Calculated properties

Compound  Case  Functional  Product-state bond length of the newly formed Ga–Ge bond [Å]
H-covered Si(001)-2×1  reaction GaCl3(g) + H* → GaCl2* + HCl(g) (exchange with a surface group; the two bonds swap partners) at a surface Ge atom next to Ge, 2.36 nm² cell  r2SCAN+rVV10  2.39